{"compound": "dissociation of adsorbed SiF2 into adsorbed SiF and F on Ru(0001)", "method": "rev-vdW-DF2", "F–Si distance in the transition state, breaking bond [Å]": 2.48, "magnitude of the TS imaginary frequency with the slab atoms held fixed [cm^-1]": 191, "net Bader charge of the adsorbate at the transition state [e]": -0.10, "ZPVE correction to the forward barrier height [eV]": -0.03}
{"compound": "SiHF_ads → SiH_ads + F_ads on silicon-terminated Mo3Si(110)", "method": "rev-vdW-DF2", "F–Si distance in the transition state, breaking bond [Å]": 1.82, "magnitude of the TS imaginary frequency with the slab atoms held fixed [cm^-1]": 122, "net Bader charge of the adsorbate at the transition state [e]": -0.47, "ZPVE correction to the forward barrier height [eV]": -0.03}
{"compound": "SiH2F_ads → SiH2_ads + F_ads on silicon-terminated NbSi2(10-12)", "method": "rev-vdW-DF2", "remark": "the surface itself rearranges", "F–Si distance in the transition state, breaking bond [Å]": 1.77, "magnitude of the TS imaginary frequency with the slab atoms held fixed [cm^-1]": 64, "net Bader charge of the adsorbate at the transition state [e]": -0.67, "ZPVE correction to the forward barrier height [eV]": -0.02}
{"compound": "SiClF(a) → SiCl(a) + F(a) on the Si-terminated (111) face of TiSi2, Strukturbericht C54", "method": "rev-vdW-DF2", "F–Si distance in the transition state, breaking bond [Å]": 2.25, "magnitude of the TS imaginary frequency with the slab atoms held fixed [cm^-1]": 161, "net Bader charge of the adsorbate at the transition state [e]": -0.77, "ZPVE correction to the forward barrier height [eV]": -0.03}
{"compound": "F loss from SiCl3F* to give SiCl3* and F* on the Si-terminated (10-11) facet of hexagonal-phase MoSi2", "method": "rev-vdW-DF2", "F–Si distance in the transition state, breaking bond [Å]": 1.72, "magnitude of the TS imaginary frequency with the slab atoms held fixed [cm^-1]": 85, "net Bader charge of the adsorbate at the transition state [e]": -0.41, "ZPVE correction to the forward barrier height [eV]": -0.04}
{"compound": "SiH3F(a) → SiH3(a) + F(a) on the Si-terminated (112) face of the tetragonal polymorph of WSi2", "method": "rev-vdW-DF2", "F–Si distance in the transition state, breaking bond [Å]": 1.82, "magnitude of the TS imaginary frequency with the slab atoms held fixed [cm^-1]": 173, "net Bader charge of the adsorbate at the transition state [e]": -0.33, "ZPVE correction to the forward barrier height [eV]": -0.03}
{"compound": "dissociation of adsorbed SiF4 into adsorbed SiF3 and F on W(110)", "method": "rev-vdW-DF2", "remark": "DFT didn't follow the whole path", "F–Si distance in the transition state, breaking bond [Å]": 1.62, "magnitude of the TS imaginary frequency with the slab atoms held fixed [cm^-1]": 81, "net Bader charge of the adsorbate at the transition state [e]": -0.35, "ZPVE correction to the forward barrier height [eV]": -0.03}
{"compound": "SiHF2* ⟶ SiHF* + F* at the Ni-terminated (100) facet of δ-phase Ni2Si (lattice constants b < a < c)", "method": "rev-vdW-DF2", "F–Si distance in the transition state, breaking bond [Å]": 2.21, "magnitude of the TS imaginary frequency with the slab atoms held fixed [cm^-1]": 169, "net Bader charge of the adsorbate at the transition state [e]": -0.42, "ZPVE correction to the forward barrier height [eV]": -0.04}